* CsLuS5U in Cmcm, no. 63: r2SCAN+rVV10 principal EFG component V_zz at the Cs site 5.62 ×10²¹ V/m², Cs quadrupolar asymmetry parameter η_Q 0.55, size of the Cs NMR quadrupolar coupling C_Q 0.466 MHz, highest Cs NQR frequency 0.097 MHz, principal EFG component V_zz at the Lu site 9.03 ×10²¹ V/m², Lu quadrupolar asymmetry parameter η_Q 0.66
* F5RaYb in C2/c, no. 15: DFT (r2SCAN) saturation magnetisation μ_0M_s 0.11 T